Formula & System & Functional & Remark & Result \\
\hline
(CH3)3CNH2* → (CH3)3CNH* + H* on Mo(110) already carrying 3.6 × 10¹⁴ N(CH3)2/cm² & 1.12 nm² cell & rev-vdW-DF2 & the layer rearranges into a higher form than its reference, and a lower one may exist & length of the breaking N-H bond in the transition state 1.36 Å; modulus of the imaginary harmonic frequency of the transition structure on a rigid slab 1316 cm^-1; net Bader charge on the adsorbate in the activated complex -0.38 e; ΔZPE‡ (forward) -0.21 eV \\
CH3NH2_ads → CH3NH_ads + H_ads on silicon-terminated Mo5Si3(110) & - & rev-vdW-DF2 & - & length of the breaking N-H bond in the transition state 1.44 Å; modulus of the imaginary harmonic frequency of the transition structure on a rigid slab 1191 cm^-1; net Bader charge on the adsorbate in the activated complex -0.24 e; ΔZPE‡ (forward) -0.17 eV \\
conversion of adsorbed NH3 and adsorbed fluorine into adsorbed NH2 and adsorbed HF on Pt(111) & - & rev-vdW-DF2 & - & length of the breaking N-H bond in the transition state 1.83 Å; r(H···F) of the newly forming bond in the transition structure 0.96 Å; modulus of the imaginary harmonic frequency of the transition structure on a rigid slab 151 cm^-1; net Bader charge on the adsorbate in the activated complex -0.27 e; ΔZPE‡ (forward) -0.09 eV \\
the reaction NH3* → NH2* + H* on Ir(111) precovered with 2.9 CH2CHCH2 per nm² & 1.03 nm² cell & rev-vdW-DF2 & - & length of the breaking N-H bond in the transition state 1.59 Å; modulus of the imaginary harmonic frequency of the transition structure on a rigid slab 900 cm^-1; net Bader charge on the adsorbate in the activated complex -0.13 e; ΔZPE‡ (forward) -0.22 eV \\
step in which adsorbed NH3 and adsorbed F react to give adsorbed NH2 and adsorbed HF on Al/Ru-terminated RuAl(110) & - & rev-vdW-DF2 & - & length of the breaking N-H bond in the transition state 1.55 Å; r(H···F) of the newly forming bond in the transition structure 1.03 Å; modulus of the imaginary harmonic frequency of the transition structure on a rigid slab 121 cm^-1; net Bader charge on the adsorbate in the activated complex -0.73 e; ΔZPE‡ (forward) -0.10 eV \\
N2H4* → NH2NH* + H* on Ru(0001) already carrying 2.0 × 10¹⁴ CH2CHCHCH2/cm² & 1.02 nm² cell & rev-vdW-DF2 & - & length of the breaking N-H bond in the transition state 1.48 Å; modulus of the imaginary harmonic frequency of the transition structure on a rigid slab 1226 cm^-1; net Bader charge on the adsorbate in the activated complex -0.22 e; ΔZPE‡ (forward) -0.26 eV \\
loss of one H atom from adsorbed CNH2 to the Co/Si-terminated CoSi2(110) surface, leaving CNH* and H* & - & rev-vdW-DF2 & - & length of the breaking N-H bond in the transition state 1.51 Å; modulus of the imaginary harmonic frequency of the transition structure on a rigid slab 1131 cm^-1; net Bader charge on the adsorbate in the activated complex -0.92 e; ΔZPE‡ (forward) -0.24 eV \\